Task: estimate the DFT (PBEsol) result for O diffusion along the coincidence interface of Rh(111) with N-terminated wurtzite AlN(000-1) (4:3 surface unit cells, twist angle 30°, in-plane strain in AlN of -0.1% and -0.1%) (remark: the same calculation in r2SCAN missed its lab check; an idealized interface; metastable, as the host can rebuild around the defect).
Answer: ΔE(O_i) relative to the most stable O state there 0.92 eV